Simulation summary

Formula; Symmetry; Method; Remark; Result
Cu2NCl; C2; PBEsol; -; "lattice constant a 4.356 Å; lattice constant b 4.357 Å; lattice constant c 5.975 Å; density 5.171 g/cm³; mean distance to the nearest neighbour 2.029 Å; β of the conventional cell 90.72 °"
ordered MnS₀.₅Se₀.₅; No. 166; PBEsol; not the ground state; "lattice constant a 3.581 Å; lattice constant c 17.60 Å; density 5.630 g/cm³; mean distance to the nearest neighbour 2.500 Å; shortest distance from Mn to its first shell of neighbours 2.462 Å; longest distance from Mn to its first shell of neighbours 2.612 Å"
Sc2GaAlSe6; R3; PBEsol; -; volume 22.7 Å³ per atom
MoSeTe; No. 160; HSE06; -; calculated band gap 0.99 eV